Task: estimate the r2SCAN + SOC result for orthorhombic BiIrS (Pca2_1).
Answer: spin-splitting energy ΔE (VB) 220 meV, SOC-induced conduction-band spin splitting 47 meV and spin-splitting coefficient αCB 0.52 eV Å

Task: estimate the r2SCAN + SOC result for monoclinic C12H8Br2GeN2 (C2/c).
Answer: spin-splitting energy ΔE (VB) 0.00 meV, valence-band spin-splitting constant 0.00 eV Å, SOC-induced conduction-band spin splitting 0.00 meV and spin-splitting coefficient αCB 0.00 eV Å

Task: estimate the r2SCAN + SOC result for rhombohedral AuBiIn4Se8 (R3m).
Answer: spin-splitting energy ΔE (VB) 51 meV and SOC-induced conduction-band spin splitting 5 meV

Task: estimate the r2SCAN + SOC result for tetragonal AgO2PoRb5 (P4/mmm).
Answer: spin-splitting energy ΔE (VB) 0.00 meV, valence-band spin-splitting constant 0.00 eV Å, SOC-induced conduction-band spin splitting 0.00 meV and spin-splitting coefficient αCB 0.00 eV Å

Q: What does r2SCAN + SOC give for monoclinic GeLi4O6Si (C2)?
A: The spin-splitting energy ΔE (VB) is 0.00 meV and the SOC-induced conduction-band spin splitting is 0.00 meV.

Q: What does r2SCAN + SOC give for orthorhombic BrI2K5O (Immm)?
A: The spin-splitting energy ΔE (VB) is 0.00 meV, the valence-band spin-splitting constant is 0.00 eV Å, the SOC-induced conduction-band spin splitting is 0.00 meV and the spin-splitting coefficient αCB is 0.00 eV Å.

Task: estimate the r2SCAN + SOC result for rhombohedral Bi2NaO6Sb (R3).
Answer: spin-splitting energy ΔE (VB) 12 meV and SOC-induced conduction-band spin splitting 380 meV

Q: What does r2SCAN + SOC give for monoclinic Ba5Bi2O10 (Cc)?
A: The spin-splitting energy ΔE (VB) is 2 meV and the SOC-induced conduction-band spin splitting is 0.00 meV.

Task: estimate the r2SCAN + SOC result for monoclinic BaSe3Te (P2_1/m).
Answer: spin-splitting energy ΔE (VB) 0.00 meV, valence-band spin-splitting constant 0.00 eV Å, SOC-induced conduction-band spin splitting 0.00 meV and spin-splitting coefficient αCB 0.00 eV Å

Task: estimate the r2SCAN + SOC result for monoclinic cesium fluorosulfate (P2_1/c).
Answer: spin-splitting energy ΔE (VB) 0.00 meV, valence-band spin-splitting constant 0.00 eV Å, SOC-induced conduction-band spin splitting 0.00 meV and spin-splitting coefficient αCB 0.00 eV Å

Q: What does r2SCAN + SOC give for monoclinic C16H11NOS (Cc)?
A: The spin-splitting energy ΔE (VB) is 0.00 meV and the SOC-induced conduction-band spin splitting is 0.00 meV.

Q: What does r2SCAN + SOC give for rhombohedral Na3O8PdY3 (R-3m)?
A: The spin-splitting energy ΔE (VB) is 0.00 meV, the valence-band spin-splitting constant is 0.00 eV Å, the SOC-induced conduction-band spin splitting is 0.00 meV and the spin-splitting coefficient αCB is 0.00 eV Å.

Task: estimate the r2SCAN + SOC result for monoclinic C10H15Br2Cl3O (P2_1).
Answer: spin-splitting energy ΔE (VB) 0.00 meV and SOC-induced conduction-band spin splitting 0.00 meV

Q: What does r2SCAN + SOC give for monoclinic As2NaO6Rb (C2/c)?
A: The spin-splitting energy ΔE (VB) is 0.00 meV, the valence-band spin-splitting constant is 0.00 eV Å, the SOC-induced conduction-band spin splitting is 0.00 meV and the spin-splitting coefficient αCB is 0.00 eV Å.

Q: What does r2SCAN + SOC give for tetragonal AsLi2OY (P4/mmm)?
A: The spin-splitting energy ΔE (VB) is 0.00 meV, the valence-band spin-splitting constant is 0.00 eV Å, the SOC-induced conduction-band spin splitting is 0.00 meV and the spin-splitting coefficient αCB is 0.00 eV Å.

Task: estimate the r2SCAN + SOC result for monoclinic C6H8ClN3O2 (P2_1/c).
Answer: spin-splitting energy ΔE (VB) 0.00 meV, valence-band spin-splitting constant 0.00 eV Å, SOC-induced conduction-band spin splitting 0.00 meV and spin-splitting coefficient αCB 0.00 eV Å